Calculated properties

We ran r2SCAN+rVV10 on Br4 I2 K2 Ta1 (space group No. 2) and found that its closest Ta–Br contact distance is 2.54 angstrom, its closest Ta–I contact distance is 2.81 angstrom and its closest K–Br contact distance is 3.40 angstrom.